First-principles data

AuInO2 (R-3m), (01-12) surface, ending in O over AuIn, from the bulk band edges; r²SCAN; ionisation energy: 5.16 eV
orthorhombic AlN$_{2}$Sc (Pmc2$_{1}$), iron replacing scandium (Fe$_{\mathrm{Sc}}$), growth conditions giving the lowest defect formation energy; r2SCAN with HSE06 band edges; energy of formation for net charge +3 with the electron chemical potential at the VBM: -0.89 eV; energy of formation for net charge +2 with the electron chemical potential at the VBM: -0.88 eV; energy of formation for net charge +1 with the electron chemical potential at the VBM: -0.37 eV; energy of formation for net charge 0 with the electron chemical potential at the VBM: 0.55 eV; energy of formation for net charge -1 with the electron chemical potential at the VBM: 3.52 eV; energy of formation for net charge -2 with the electron chemical potential at the VBM: 7.58 eV
Sn2O(CN2) (Pccn), interstitial H; HSE06; (+/−) thermodynamic transition level above the valence band edge: 1.18 eV; (+/−) thermodynamic transition level below the conduction band edge: 0.82 eV
(0 1 0) monoclinic BF$_{5}$Ni surface (C2/c), 2 F termination above B; r2SCAN+U; local magnetic moment of the topmost Ni atoms: 1.72 μB